Formula & Space group & Theory & Result \\
\hline
TlCdFeCl5 & C2/c & r2SCAN+U+rVV10 & average spin moment per Fe atom including induced moments 4 Bohr magnetons \\
Zn$_{2}$MgLa$_{2}$ & Cmmm & DFT-r2SCAN & average spin moment per La atom including induced moments 0.55 Bohr magnetons \\
InScMnSe$_{3}$ & Cmcm & DFT-r2SCAN & average spin moment per Mn atom including induced moments 4.85 Bohr magnetons \\
RhFeBaAs$_{2}$ & I$\bar{4}$m2 & DFT-r2SCAN & average spin moment per Fe atom including induced moments 2.68 Bohr magnetons \\
Tl2MnF6 & Fm-3m & r2SCAN+U & average spin moment per Mn atom including induced moments 3 Bohr magnetons \\
NbK$_{2}$Si$_{6}$O$_{15}$ & P$\bar{1}$ & DFT-r2SCAN & average spin moment per Nb atom including induced moments 1 Bohr magnetons \\
CoN$_{2}$F$_{2}$ & P$\bar{3}$m1 & r2SCAN+rVV10 & average spin moment per Co atom including induced moments 3 Bohr magnetons \\
FeSmB$_{4}$ & Pbam & DFT-r2SCAN & average spin moment per Fe atom including induced moments 1.55 Bohr magnetons \\
RuSbO4 & P21/c & DFT-r2SCAN & average spin moment per Ru atom including induced moments 1 Bohr magnetons \\
monoclinic FePO4 & P21/c & r2SCAN+U & average spin moment per Fe atom including induced moments 5 Bohr magnetons \\
IrYCaO$_{6}$ & P$\bar{3}$1c & DFT-r2SCAN & average spin moment per Ir atom including induced moments 1.97 Bohr magnetons \\
AgZnF6 & R-3 & DFT-r2SCAN & average spin moment per Ag atom including induced moments 1 Bohr magnetons \\
MoInCa$_{2}$O$_{6}$ & C2/m & r2SCAN+U & average spin moment per Mo atom including induced moments 1 Bohr magnetons \\
OsSr$_{3}$NaO$_{6}$ & R$\bar{3}$c & DFT-r2SCAN & average spin moment per Os atom including induced moments 2.9 Bohr magnetons \\
TiNaRb$_{2}$Cl$_{6}$ & Immm & r2SCAN+U+rVV10 & average spin moment per Ti atom including induced moments 1 Bohr magnetons \\
OsRbF$_{8}$ & P4/nmm & DFT-r2SCAN & average spin moment per Os atom including induced moments 1 Bohr magnetons \\
TlCoF3 & Pm-3m & r2SCAN+U & average spin moment per Co atom including induced moments 3 Bohr magnetons \\
Gd$_{2}$SCl$_{4}$ & C2/c & DFT-r2SCAN & average spin moment per Gd atom including induced moments 7 Bohr magnetons \\
GdCrI6 & C2 & r2SCAN+U+rVV10 & average spin moment per Gd atom including induced moments 7 Bohr magnetons; average spin moment per Cr atom including induced moments 3 Bohr magnetons \\
CuRh & R$\bar{3}$m & DFT-r2SCAN & average spin moment per Rh atom including induced moments 0.38 Bohr magnetons \\
RuNaO$_{2}$F$_{2}$ & P2$_{1}$/c & DFT-r2SCAN & average spin moment per Ru atom including induced moments 2.09 Bohr magnetons \\
Ge$_{2}$MoF$_{8}$ & P$\bar{1}$ & r2SCAN+U+rVV10 & average spin moment per Mo atom including induced moments 2 Bohr magnetons \\
NiLiK$_{3}$O$_{4}$ & C2/c & r2SCAN+U & average spin moment per Ni atom including induced moments 2 Bohr magnetons \\
CrSeO$_{3}$F & P$\bar{1}$ & r2SCAN+U & average spin moment per Cr atom including induced moments 3 Bohr magnetons \\
IrPt$_{2}$O$_{6}$ & C2/m & DFT-r2SCAN & average spin moment per Ir atom including induced moments 0.59 Bohr magnetons \\
FeCa$_{2}$N$_{2}$ & C2/m & DFT-r2SCAN & average spin moment per Fe atom including induced moments 3.21 Bohr magnetons \\
β-FeBiO$_{3}$ & Pnma & DFT-r2SCAN & average spin moment per Fe atom including induced moments 4.73 Bohr magnetons \\
CoFeV$_{6}$ & P4/mmm & DFT-r2SCAN & average spin moment per Fe atom including induced moments 1.56 Bohr magnetons; average spin moment per Co atom including induced moments 0.49 Bohr magnetons \\
WTlF$_{6}$ & P$\bar{1}$ & r2SCAN+U & average spin moment per W atom including induced moments 1 Bohr magnetons \\
AlPdLiF$_{6}$ & P$\bar{3}$1c & DFT-r2SCAN & average spin moment per Pd atom including induced moments 2 Bohr magnetons \\
W$_{2}$CoCl$_{10}$ & Cc & r2SCAN+U+rVV10 & average spin moment per Co atom including induced moments 3 Bohr magnetons \\
CuMgO2 & Cmme & DFT-r2SCAN & average spin moment per Cu atom including induced moments 0.75 Bohr magnetons \\